{"formula": "2H-MoTe2 (P63/mmc) with I on 6.25% of the Te sites (1.6×10²¹ cm⁻³)", "case": "bulk layered crystal, periodic array of neutral dopants, at the undoped r2SCAN+rVV10 lattice, site symmetry 3m, no spin-orbit coupling", "xc": "LAK on r2SCAN+rVV10 geometries", "remark": "not checked against measurements; another form is close in energy, and other methods may prefer it; its carriers are neither clearly free nor bound", "shift of the valence band edge on doping (aligned at the host's cores) [eV]": -0.069, "spectral weight kept by the valence band edge [%]": 93, "share of the valence band edge on I [%]": 0.4}
{"formula": "crystalline germanium (Fd-3m) with 3.4×10²⁰ cm⁻³ of beryllium impurities occupying 0.781% of the lattice sites", "case": "regularly spaced neutral dopants, constrained to the pristine r2SCAN cell, no SO coupling, CBM assigned to the L point", "xc": "LAK on r2SCAN geometries", "remark": "not checked against measurements", "shift of the valence band edge on doping (aligned at the host's cores) [eV]": 0.093, "spectral weight kept by the valence band edge [%]": 96, "share of the valence band edge on Be [%]": 1.4, "shift of the conduction band edge on doping (aligned at the host's cores) [eV]": 0.043, "spectral weight kept by the conduction band edge [%]": 98, "share of the conduction band edge on Be [%]": 0.1}
{"formula": "S_N-doped cubic BN (F-43m) at 1.56% N-site occupancy (1.3×10^21 cm^-3)", "case": "periodic dopants in charge state q = 0, undoped lattice parameters from r2SCAN, w/o SOC", "xc": "r²SCAN", "remark": "not checked against measurements", "shift of the valence band edge on doping (aligned at the host's cores) [eV]": 0.002, "spectral weight kept by the valence band edge [%]": 99, "share of the valence band edge on S [%]": 1.9, "shift of the conduction band edge on doping (aligned at the host's cores) [eV]": -0.142, "spectral weight kept by the conduction band edge [%]": 99, "share of the conduction band edge on S [%]": 4.7}
{"formula": "Zn-doped SiGe (F-43m, 7.3×10²⁰ cm⁻³, 3.12% of Ge sites substituted)", "case": "neutral dopants arranged periodically in an ordered alloy, fixed undoped r2SCAN cell, without spin-orbit interaction", "xc": "LAK on r2SCAN geometries", "remark": "not checked against measurements", "shift of the valence band edge on doping (aligned at the host's cores) [eV]": 0.269, "spectral weight kept by the valence band edge [%]": 84, "share of the valence band edge on Zn [%]": 7.4, "shift of the conduction band edge on doping (aligned at the host's cores) [eV]": 0.089, "spectral weight kept by the conduction band edge [%]": 98, "share of the conduction band edge on Zn [%]": 0.8}